Simulation summary

DFT-PBEsol predicts that zinc-blende CdTe (space group F-43m) (biaxially strained by -1% in the (110) plane) has a density of 5.862 g/cm³, a mean distance to the nearest neighbour of 2.803 Å, a shortest distance from Cd to its first shell of neighbours of 2.803 Å, a longest distance from Cd to its first shell of neighbours of 2.809 Å and a strain normal to the (110) plane of 0.949 %. When unstrained CdTe (F-43m) is measured, the density is 5.854 g/cm³ (given as specific gravity).
DFT-PBEsol predicts that tetragonal ordered Mg0.5Zn0.5Te (space group P-4m2) has a density of 4.687 g/cm³, a mean distance to the nearest neighbour of 2.679 Å, a lattice constant a of 4.400 Å, a lattice constant c of 6.313 Å and a mean distance from the Mg site to its 4 nearest neighbours of 2.768 Å.